Simulation summary

According to HSE06 hybrid DFT, a cadmium-on-palladium substitution (11-fold site) in ZrPd₆Si₄ [P-6m2, hexagonal] (1 in 36) (remark: doubtful) has a substitution energy of 2.21 eV.
According to DFT (PBEsol), Ru substituting for Ti in TiPdGe [P31m] (1 in 9) has a substitution energy of 1.88 eV.
At the PET-OMAD-S (machine-learned potential) level, a barium-on-calcium substitution in CaY₃ [P6₃/mmc, hexagonal] (1 in 6) shows a substitution energy of 0.39 eV.
At the PET-OMat-S (machine-learned potential) level, a nickel-on-cobalt substitution in SrCo₂Al₉ [P6/mmm, hexagonal] (1 in 4) shows a substitution energy of 0.05 eV.